Calculated properties

wurtzite ZnO (P6₃mc), lithium dopant on a zinc site next to a copper dopant on a zinc site, charge -1, spin 1/2, about Cs symmetry, nucleus: Zn with 4 O at 1.97 to 1.98 Å, 3.25 Å from the atom with the most spin, mean of 2 alike by HSE06 (remark: the isotropic part lacks core polarization) => a_iso(⁶⁷Zn) 0.91 MHz, ⁶⁷Zn anisotropic hyperfine constant b (A∥ = a + 2b) 0.31 MHz